Compound; Symmetry; System; Functional; Remark; Result
GeSiSn2; Pm; -2% uniaxial strain along [001]; r²SCAN; -; "energy relative to the unstrained cell 4.175 meV/atom; uniaxial stress, positive in tension -2.348 GPa"
RuCo5; P2/m; +1% uniaxial strain along [010], other dimensions held; SevenNet-0 (machine-learned potential); -; "energy relative to the unstrained cell 1.009 meV/atom; uniaxial stress, positive in tension 2.823 GPa"
spinel Co2CuS4; -; +1.6% biaxial strain in the (001) plane; PET-OMat-S (machine-learned potential); -; "energy relative to the unstrained cell 3.333 meV/atom; mean in-plane stress, positive in tension 2.273 GPa"
nitratine (NaNO3); R-3c; -2% biaxial strain in the (0001) plane; GGA-PBE; -; "energy relative to the unstrained cell 2.410 meV/atom; mean in-plane stress, positive in tension -1.251 GPa"
fcc Pt; -; +1.2% biaxial strain in the (111) plane; GFN1-xTB (tight binding); -; "energy relative to the unstrained cell -2.960 meV/atom; mean in-plane stress, positive in tension -0.878 GPa"
CdMgSn2O6; R3; +2.4% biaxial strain in the (11-20) plane; MACE-MPA-0 (machine-learned potential); -; "energy relative to the unstrained cell 9.299 meV/atom; mean in-plane stress, positive in tension 4.778 GPa"
CGe4Si5; Imm2; +1% biaxial strain in the (001) plane; MACE-MPA-0 (machine-learned potential); -; "energy relative to the unstrained cell 1.107 meV/atom; mean in-plane stress, positive in tension 0.921 GPa"
O6Pb2TiZr; I4mm; -1.6% biaxial strain in the (001) plane; PET-MAD-S 1.6 (machine-learned potential); -; "energy relative to the unstrained cell 4.152 meV/atom; mean in-plane stress, positive in tension -2.663 GPa"
Ge3Si; P63mc; -2.4% biaxial strain in the (0001) plane, other dimensions held; Tersoff (force field); -; "energy relative to the unstrained cell 17.30 meV/atom; mean in-plane stress, positive in tension -5.539 GPa"
CuPt-ordered GaInSb2; R3m; -1% uniaxial strain along [11-20]; PET-OMat-S (machine-learned potential); -; "energy relative to the unstrained cell 0.582 meV/atom; uniaxial stress, positive in tension -0.554 GPa"
LiInO2; I41/amd; -1.2% biaxial strain in the (001) plane; GGA-PBE; -; "energy relative to the unstrained cell 1.939 meV/atom; mean in-plane stress, positive in tension -2.248 GPa"
AuCuSn2; Imm2; +2% biaxial strain in the (010) plane; SevenNet-0 (machine-learned potential); -; "energy relative to the unstrained cell 4.619 meV/atom; mean in-plane stress, positive in tension 1.713 GPa"
Hf2ZrTiO8; P-42m; -1.5% biaxial strain in the (001) plane; SevenNet-l3i5 (machine-learned potential); -; "energy relative to the unstrained cell 6.091 meV/atom; mean in-plane stress, positive in tension -6.003 GPa"
InN5Sc4; Immm; -0.75% biaxial strain in the (100) plane; PET-OMat-S+D3(BJ) (machine-learned potential); -; "energy relative to the unstrained cell 1.891 meV/atom; mean in-plane stress, positive in tension -3.466 GPa"
O2Ti; P3121; +1.6% uniaxial strain along [1-100], other dimensions held; GGA-PBEsol; -; "energy relative to the unstrained cell 1.200 meV/atom; uniaxial stress, positive in tension 1.567 GPa"
AlGa3P4; P-43m; +1.2% biaxial strain in the (001) plane; PET-MAD-S 1.6 (machine-learned potential); -; "energy relative to the unstrained cell 2.203 meV/atom; mean in-plane stress, positive in tension 1.445 GPa"
NaLiTa2O6; R3; -3% biaxial strain in the (10-10) plane; SevenNet-l3i5 (machine-learned potential); -; "energy relative to the unstrained cell 15.96 meV/atom; mean in-plane stress, positive in tension -7.454 GPa"
B4Fe3Ni; Cm; +1% uniaxial strain along [100], other dimensions held; MACE-MPA-0 (machine-learned potential); -; "energy relative to the unstrained cell 0.756 meV/atom; uniaxial stress, positive in tension 3.077 GPa"
FeCoSi4; R-3m; +2.4% uniaxial strain along [1-100], other dimensions held; PET-OMat-S (machine-learned potential); -; "energy relative to the unstrained cell 3.786 meV/atom; uniaxial stress, positive in tension 4.182 GPa"
AlBi2Ga; P3m1; -1.6% uniaxial strain along [0001]; GGA-PBEsol; -; "energy relative to the unstrained cell 2.020 meV/atom; uniaxial stress, positive in tension -1.249 GPa"
Al2O6SnZn; P-3m1; +2% biaxial strain in the (0001) plane; SevenNet-l3i5+D3(BJ) (machine-learned potential); -; "energy relative to the unstrained cell 7.325 meV/atom; mean in-plane stress, positive in tension 4.993 GPa"
Sc2ZnPb; P4/mmm; +1.5% uniaxial strain along [100]; PET-OMat-S (machine-learned potential); -; "energy relative to the unstrained cell 0.265 meV/atom; uniaxial stress, positive in tension 0.233 GPa"
MoN2V; P63/mmc; +1.6% biaxial strain in the (0001) plane, other dimensions held; MACE-MPA-0 (machine-learned potential); -; "energy relative to the unstrained cell 11.46 meV/atom; mean in-plane stress, positive in tension 11.67 GPa"
C3Nb2W; P-3m1; +2% biaxial strain in the (0001) plane, other dimensions held; GGA-PBE; doubtful; energy relative to the unstrained cell 19.25 meV/atom